{"formula": "BI3 on Mo(321)", "xc": "optB88-vdW//rev-vdW-DF2", "remark": "the same calculation in rev-vdW-DF2 missed its lab check on binding energies; an adsorbate has partly split; some starts fell apart, so it may be short-lived", "harmonic free energy of adsorption at 10 Pa (200 °C) [eV]": -1.08, "harmonic free energy of adsorption at 10 Pa (300 °C) [eV]": -0.84, "harmonic free energy of adsorption at 10 Pa (400 °C) [eV]": -0.60}